DFT results

## low quartz (O2Si), N_O, most stable geometry for each charge state
DD-r2SCAN results
remark: not checked against measurements
relaxation volume (charge 0): 3.1 Å³

## rutile TiO2 with 4 In for Ti and 2 O vacancies in 8 formula units, lowest arrangement found, stress-free, space group Imma
DFT (PBEsol) results
remark: not checked against measurements; the rutile cell is probably only metastable
lowest zone-center optical phonon (22-atom cell, no LO-TO splitting): 86 cm-1
highest zone-center optical phonon (22-atom cell, no LO-TO splitting): 791 cm-1